DFT results

YNbSi (P4/nmm, no. 129) | r2SCAN meta-GGA | reflectance at a wavelength of 450 nm 55 % | reflectance at a wavelength of 550 nm 50 % | reflectance at a wavelength of 633 nm 48 % | reflectance at a wavelength of 650 nm 49 %
Zr10MoBi5 (I422, no. 97) | r2SCAN meta-GGA | reflectance at a wavelength of 450 nm 46 % | reflectance at a wavelength of 550 nm 48 % | reflectance at a wavelength of 633 nm 51 % | reflectance at a wavelength of 650 nm 51 %
Zr3RuIr2Ga3 (P-62m, no. 189) | r2SCAN meta-GGA | reflectance at a wavelength of 450 nm 50 % | reflectance at a wavelength of 550 nm 49 % | reflectance at a wavelength of 633 nm 44 % | reflectance at a wavelength of 650 nm 43 %
Ca2RhSi (R3m) | r²SCAN+rVV10 | reflectance at a wavelength of 450 nm 47 % | reflectance at a wavelength of 550 nm 55 % | reflectance at a wavelength of 633 nm 66 % | reflectance at a wavelength of 650 nm 64 %
Sc5SbSe5 (C2/m, no. 12) | r2SCAN meta-GGA | reflectance at a wavelength of 450 nm 32 % | reflectance at a wavelength of 550 nm 28 % | reflectance at a wavelength of 633 nm 24 % | reflectance at a wavelength of 650 nm 23 %
Y3Ni2Sn3 (Cmcm) | r2SCAN meta-GGA | reflectance at a wavelength of 450 nm 45 % | reflectance at a wavelength of 550 nm 45 % | reflectance at a wavelength of 633 nm 47 % | reflectance at a wavelength of 650 nm 46 %
Nb2NiSe2S4 (C2/m, no. 12) | r²SCAN+rVV10 | reflectance at a wavelength of 450 nm 35 % | reflectance at a wavelength of 550 nm 34 % | reflectance at a wavelength of 633 nm 36 % | reflectance at a wavelength of 650 nm 36 %
La2Au3Sn6 (I4mm, no. 107) | r2SCAN meta-GGA | reflectance at a wavelength of 450 nm 59 % | reflectance at a wavelength of 550 nm 60 % | reflectance at a wavelength of 633 nm 58 % | reflectance at a wavelength of 650 nm 58 %
ErZnTl (P6_3/mmc, no. 194) | r2SCAN meta-GGA | reflectance at a wavelength of 450 nm 50 % | reflectance at a wavelength of 550 nm 48 % | reflectance at a wavelength of 633 nm 55 % | reflectance at a wavelength of 650 nm 57 %
Ba5LaPd4 (C2/m, no. 12) | r2SCAN meta-GGA | reflectance at a wavelength of 450 nm 37 % | reflectance at a wavelength of 550 nm 42 % | reflectance at a wavelength of 633 nm 46 % | reflectance at a wavelength of 650 nm 45 %
La2Pd3Zn4In (P-4m2, no. 115) | r2SCAN meta-GGA | reflectance at a wavelength of 450 nm 51 % | reflectance at a wavelength of 550 nm 57 % | reflectance at a wavelength of 633 nm 62 % | reflectance at a wavelength of 650 nm 64 %
BaAg2Sn2 (P4/nmm) | r2SCAN meta-GGA | reflectance at a wavelength of 450 nm 43 % | reflectance at a wavelength of 550 nm 39 % | reflectance at a wavelength of 633 nm 54 % | reflectance at a wavelength of 650 nm 57 %
Sc3NiPt2Sn3 (P-62m) | r2SCAN meta-GGA | reflectance at a wavelength of 450 nm 47 % | reflectance at a wavelength of 550 nm 49 % | reflectance at a wavelength of 633 nm 50 % | reflectance at a wavelength of 650 nm 52 %
LaNi2Au3 (Imm2, no. 44) | r2SCAN meta-GGA | reflectance at a wavelength of 450 nm 44 % | reflectance at a wavelength of 550 nm 54 % | reflectance at a wavelength of 633 nm 57 % | reflectance at a wavelength of 650 nm 57 %
Pt2NiSi (Fmmm) | r2SCAN meta-GGA | reflectance at a wavelength of 450 nm 53 % | reflectance at a wavelength of 550 nm 56 % | reflectance at a wavelength of 633 nm 60 % | reflectance at a wavelength of 650 nm 60 %
ScIrGa3 (Pm-3m, no. 221) | r2SCAN meta-GGA | reflectance at a wavelength of 450 nm 48 % | reflectance at a wavelength of 550 nm 50 % | reflectance at a wavelength of 633 nm 48 % | reflectance at a wavelength of 650 nm 48 %